Calculations on Al2SiTe (I-42d) with a photodiode's simulation (drift-diffusion, with HSE06's gap and carriers and r2SCAN's spectrum) yield a bandwidth-efficiency product of 0.00 GHz.